Q: What does DD-r2SCAN give for the complex formed by zinc substituting for aluminum and interstitial hydrogen in alpha-aluminum(III) oxide (R-3c, No. 167) (net spin 0 μB at charge 0 and 1 μB at charge -1, in a metastable form at charge -1) (remark: one charge is never the lowest (negative U); from an extrapolated curve; such values missed their lab check)?
A: The E(q = -1, Req of q = 0) − E(q = -1, Req of q = -1) is 4.74 eV.